Calculated properties

Crystal; Symmetry; System; Theory; Calculated widest gap near the Fermi level [eV]; Calculated gap between filled and empty levels [eV]
AgInP2Se6; #163; -; HSE06+D3(BJ); 1.535; 1.535
Hf3PtS8; -; 2D sheet; HLE16; 1.309; 1.309